Ir(111), with a quarter layer of O in fcc hollows (2×2), O atom (bonded to Mo) of intact adsorbed MoO2Cl2, coverage 0.98 per nm² / r²SCAN+rVV10 (remark: a bond of the surface opens) / bonded O–Mo distance: 1.68 Å / vertical position with respect to the top non-H surface atom prior to adsorption: 3.2 Å